First-principles data

Calculations on bare m-ZrO₂(001) with adsorbed CO (0.93 intact molecules per nm²) with ωB97M-V//r2SCAN+rVV10 (remark: the surface is metastable, as it has a lower form; a bond of the surface opens) yield an adsorption energy (negative if bound) of -1.14 eV.
With optB88-vdW//rev-vdW-DF2, we obtain for Al(Me-amd)I2 adsorbed on Al/Cu-terminated θ-CuAl2(101) (Me-amd: N,N'-dimethylacetamidinate) (remark: the same calculation in rev-vdW-DF2 missed its lab check) an adsorption energy (negative if bound) of -1.82 eV and a formation energy (against Al(s), CH4(g), NH3(g), HI(g) and H2(g)) of -0.96 eV.
Calculations on SiH2(NHtBu)2 adsorbed on fluorinated rutile SnO2(110), with 4.7 terminal F and 4.7 bridging F per nm² (0.58 intact molecules per nm²) with RPBE-D3//r2SCAN+rVV10 (remark: not checked against measurements; the gap nearly closes, so it's sensitive to the cell and method; depends on the slab's thickness; at best metastable, as a reacted form is lower in r2SCAN+rVV10) yield an adsorption energy (negative if bound) of -1.62 eV.
Calculations on CpH on the Al/Ru-terminated RuAl(110) surface with rev-vdW-DF2 (remark: this method missed its lab check) yield an adsorption energy (negative if bound) of -2.08 eV and a formation energy (against CH4(g) and H2(g)) of 3.92 eV.
With HSE06-D3//r2SCAN+rVV10, we obtain for HNMe2 adsorbed on bare diamond(100), with symmetric dimers (2×1) (coverage 0.99 per nm², intact) (remark: the same calculation in r2SCAN+rVV10 missed its lab check; electrons probably enter the slab's conduction band, so it's sensitive to the cell and method) an adsorption energy (negative if bound) of -0.96 eV.
With RPBE-D3//r2SCAN+rVV10, we obtain for W(NtBu)2(NMe2)2 adsorbed on bare wurtzite ZnO(10-10) (0.54 intact molecules per nm²) (remark: not checked against measurements) an adsorption energy (negative if bound) of -3.33 eV.
Calculations on bare m-HfO₂(001) with adsorbed RuO₄ (0.95 intact molecules per nm²) with RPA+rSE@PBEsol//r2SCAN+rVV10 (remark: not checked against measurements; the surface is metastable, as it has a lower form; a bond of the surface opens) yield an adsorption energy (negative if bound) of -3.47 eV.
Calculations on CH₃CCH adsorbate on Ni₂Al₃(101̄1), Al-terminated with r2SCAN+rVV10//rev-vdW-DF2 (remark: the same calculation in rev-vdW-DF2 missed its lab check) yield an adsorption energy (negative if bound) of -2.80 eV and a formation energy (against CH4(g) and H2(g)) of 2.51 eV.
With optB88-vdW//rev-vdW-DF2, we obtain for adsorbed CH₃CH₂I on Rh(111) with preadsorbed F at 9.9 atoms/nm² (slab area 1.01 × 10⁻¹⁴ cm² per cell) (remark: the same calculation in rev-vdW-DF2 missed its lab check on clean surfaces) an adsorption energy (negative if bound) of -1.73 eV and a change in adsorption energy from the clean surface (positive if weaker) of -0.41 eV.
With ωB97M-V//r2SCAN+rVV10, we obtain for N₂ on 4H-polytype SiC(0001) whose top Si atoms each carry one H (1.02 intact molecules per nm²) (remark: not checked against measurements) an adsorption energy (negative if bound) of -0.08 eV.
With r2SCAN+rVV10, we obtain for the NH₂ adsorption complex on clean Au(111) (0.86 intact molecules per nm²) (remark: this method missed its lab check; the real surface's reconstruction is left out) an adsorption energy (negative if bound) of -1.75 eV.
Calculations on H₂O* on Ru(0001) at an acac precoverage of 2.5 nm⁻² (1.59 nm² cell, acac: acetylacetonate) with r2SCAN+rVV10//rev-vdW-DF2 (remark: the same calculation in rev-vdW-DF2 missed its lab check on clean surfaces) yield an adsorption energy (negative if bound) of -1.55 eV.
Calculations on Ir(hfac)(CO)2 adsorbed on Ir(100) (hfac: hexafluoroacetylacetonate) with optB88-vdW//rev-vdW-DF2 (remark: the same calculation in rev-vdW-DF2 missed its lab check) yield an adsorption energy (negative if bound) of -3.48 eV and a formation energy (against Ir(s), CH4(g), H2O(g), HF(g) and H2(g)) of 10.13 eV.
Calculations on Co(CH₂CHCH₂)(CO)₃ on the Co/Si-terminated (100) surface of CoSi at an initial H coverage of 15.4 atoms nm⁻² (slab area 1.56 × 10⁻¹⁴ cm² per cell) with optB88-vdW//rev-vdW-DF2 (remark: the same calculation in rev-vdW-DF2 missed its lab check on clean surfaces; an adsorbed state may be short-lived) yield an adsorption energy (negative if bound) of -0.75 eV and a change in adsorption energy from the clean surface (positive if weaker) of 1.19 eV.
With rev-vdW-DF2, we obtain for MoI4 adsorbed on Si-terminated tetragonal MoSi2(112) precovered with 5.6 I per nm² (1.24 nm² cell) (remark: this method missed its lab check on clean surfaces; the surface itself rearranges; an adsorbed state may be short-lived; the search may have missed a lower arrangement of the layer) an adsorption energy (negative if bound) of -0.53 eV.
Calculations on clean GaN(101̄0) with adsorbed CO₂ (1.01 intact molecules per nm²) with ωB97M-V//r2SCAN+rVV10 (remark: not checked against measurements) yield an adsorption energy (negative if bound) of -1.89 eV.
With ωB97M-V//r2SCAN+rVV10, we obtain for Hf(NMe2)4 adsorbed on bare rutile GeO2(110) (0.93 intact molecules per nm²) (remark: not checked against measurements; depends on the slab's thickness; at best metastable, as a reacted form is lower in r2SCAN+rVV10) an adsorption energy (negative if bound) of -1.97 eV.
Calculations on SnCl4 adsorbed on Si(111), with one H on each top Si atom (coverage 0.87 per nm², intact) with rev-vdW-DF2//r2SCAN+rVV10 (remark: not checked against measurements) yield an adsorption energy (negative if bound) of -0.33 eV.
Calculations on RhCl(CO)₂ on the Al/Rh-terminated (110) surface of RhAl at an initial Cl coverage of 5.9 atoms nm⁻² (slab area 1.01 × 10⁻¹⁴ cm² per cell) with r2SCAN+rVV10//rev-vdW-DF2 (remark: the same calculation in rev-vdW-DF2 missed its lab check on clean surfaces; an adsorbed state may be short-lived) yield an adsorption energy (negative if bound) of -2.27 eV.
Calculations on WOCl4 adsorbed on Si-terminated tetragonal WSi2(112) precovered with 3.2 N(CH3)2 per nm² (1.24 nm² cell) with optB88-vdW//rev-vdW-DF2 (remark: the same calculation in rev-vdW-DF2 missed its lab check on clean surfaces) yield an adsorption energy (negative if bound) of -2.38 eV.
Calculations on atomic Cl adsorbed on Ni/Si-terminated NiSi(111) precovered with 1.3 iPr-amd per nm² (1.54 nm² cell, iPr-amd: N,N'-diisopropylacetamidinate) with r2SCAN+rVV10//rev-vdW-DF2 (remark: the same calculation in rev-vdW-DF2 missed its lab check on clean surfaces) yield an adsorption energy (negative if bound) of -4.03 eV.
Calculations on SiH2Cl2 adsorbed on Si-terminated TaSi2(10-12) precovered with 6.5 I per nm² (1.53 nm² cell) with r2SCAN+rVV10//rev-vdW-DF2 (remark: the same calculation in rev-vdW-DF2 missed its lab check on clean surfaces; the surface itself rearranges; an adsorbed state may be short-lived; it may split as it lands; the search may have missed a lower arrangement of the layer) yield an adsorption energy (negative if bound) of -0.41 eV.
With r2SCAN+rVV10//rev-vdW-DF2, we obtain for SiCl₃F adsorbed on Si-terminated ZrSi₂(021) (axes c < a < b) (remark: the same calculation in rev-vdW-DF2 missed its lab check) an adsorption energy (negative if bound) of -0.37 eV and a formation energy (against HF(g), SiH4(g), HCl(g) and H2(g)) of -4.23 eV.
Calculations on AlMe2(OiPr) adsorbed on α-cristobalite SiO2(101) with 4.9 F per nm² (0.61 intact molecules per nm²) with RPBE-D3//r2SCAN+rVV10 (remark: not checked against measurements; counts from the monomer, though the vapour can be largely dimers) yield an adsorption energy (negative if bound) of -0.83 eV.
With HSE06-D3//r2SCAN+rVV10, we obtain for O₂ on hexagonal La₂O₃(0001) after fluorination, bearing 15.0 F per square nanometre (0.83 intact molecules per nm²) (remark: not checked against measurements; one of several forms of this termination; the surface is metastable, as it has a lower form) an adsorption energy (negative if bound) of -0.14 eV.
Calculations on EtSH adsorbed on bare Ge(111), with adatoms and rest atoms (2×2) (0.60 intact molecules per nm²) with HSE06-D3//r2SCAN+rVV10 (remark: the same calculation in r2SCAN+rVV10 missed its lab check; a bond of the surface opens) yield an adsorption energy (negative if bound) of -0.79 eV.
Calculations on H2O adsorbed on Si/Ti-terminated Ti5Si3(0001) with optB88-vdW//rev-vdW-DF2 (remark: the same calculation in rev-vdW-DF2 missed its lab check; the program warned about an electronic state) yield an adsorption energy (negative if bound) of -0.90 eV.
With RPBE-D3//r2SCAN+rVV10, we obtain for SiMe3Cl adsorbed on bare β-Si3N4(10-10) (0.76 intact molecules per nm²) (remark: not checked against measurements; at best metastable, as a reacted form is lower in r2SCAN+rVV10) an adsorption energy (negative if bound) of -1.35 eV.
Calculations on CH3 adsorbed on Si-terminated NbSi2(10-12) precovered with 7.8 CH3 per nm² (slab area 1.53 × 10⁻¹⁴ cm² per cell) with r2SCAN+rVV10//rev-vdW-DF2 (remark: the same calculation in rev-vdW-DF2 missed its lab check on clean surfaces; the surface itself rearranges; the layer rearranges into a higher form than its reference, and a lower one may exist; may include a further rebuilding of the surface) yield an adsorption energy (negative if bound) of -1.43 eV and a change in adsorption energy from the clean surface (positive if weaker) of 1.09 eV.
Calculations on AlH2(dmap) adsorbed on Al/Cu-terminated η2-CuAl(001) (axes b < c < a) (dmap: 1-dimethylamino-2-propoxide) with optB88-vdW//rev-vdW-DF2 (remark: the same calculation in rev-vdW-DF2 missed its lab check) yield an adsorption energy (negative if bound) of -2.72 eV and a formation energy (against Al(s), CH4(g), H2O(g), NH3(g) and H2(g)) of 0.74 eV.
With r2SCAN+rVV10//rev-vdW-DF2, we obtain for adsorbed NH₃ on CoAl(110) (mixed Al/Co termination, AlCl precoverage 6.6 nm⁻²) (slab area 0.91 × 10⁻¹⁴ cm² per cell) (remark: the same calculation in rev-vdW-DF2 missed its lab check on clean surfaces; the slab's lower magnetic state isn't used) an adsorption energy (negative if bound) of -0.99 eV and a change in adsorption energy from the clean surface (positive if weaker) of 0.14 eV.
With r2SCAN+rVV10//rev-vdW-DF2, we obtain for Ti(CH₃)Cl₃* on Si-terminated C54-TiSi₂(111) precovered by Cl* at 10.3 nm⁻² (slab area 1.36 × 10⁻¹⁴ cm² per cell) (remark: the same calculation in rev-vdW-DF2 missed its lab check on clean surfaces; the surface itself rearranges; the layer rearranges into a lower form than its reference; it may split as it lands; the layer has a lower arrangement that the search missed; may include a further rebuilding of the surface) an adsorption energy (negative if bound) of -0.44 eV.